First-principles data

We ran PBE on Lu4 O11 P2 [P1, no. 1] and found that its magnetic moment is 0.0 μB per atom.
When F6 Li2 Ni1 Pd1 [I4/mmm, no. 139] is calculated with r2SCAN+U, the magnetic moment is 0.0 μB per atom.